DFT results

monoclinic ZrO2 in P21/c, La on Zr's site by DFT (r2SCAN) => minimum La–O interatomic distance in charge state 0 2.25 Å, off-center displacement of La (charge state 0) 0.19 Å